CsCoNb2O7 (space group Pmc21) / PBE+U / formation energy: -2.5 eV/atom
In₆Ni₃La (space group Pmmn) / PBE / formation energy: -0.3 eV/atom
Cd₂SeTe (space group C222), ordered C222 structure / r2SCAN / formation energy: -0.6 eV/atom
CuNi₂Co (space group P2/m) / optB88-vdW (remark: doubtful: it includes the strain energy of another functional's geometry) / formation energy: 0.1 eV/atom
WMoS2Te2 (space group P-6m2) / PBE (remark: doubtful: it includes the strain energy of another functional's geometry) / formation energy: -0.3 eV/atom
Ga₄YN₅ (space group R3̄m) / PET-MAD-S 1.6 (machine-learned potential) / formation energy: -0.5 eV/atom
Ge₃Si₅ (space group Amm2) / PBE (remark: doubtful: it includes the strain energy of another functional's geometry) / formation energy: 0.0 eV/atom
Ni3InN (space group Pm-3m) / PBEsol / formation energy: -0.2 eV/atom
NbVO₄ (space group I4̄m2) / SCAN (remark: doubtful: it includes the strain energy of another functional's geometry) / formation energy: -2.8 eV/atom
BaPbZr2O6 (space group Cm) / r2SCAN (remark: doubtful: it includes the strain energy of another functional's geometry) / formation energy: -3.2 eV/atom
SnSiO₄ (space group F222) / PBEsol / formation energy: -1.9 eV/atom
NbZrO₄ (space group C2/m) / MACE-MPA-0 (machine-learned potential) / formation energy: -3.0 eV/atom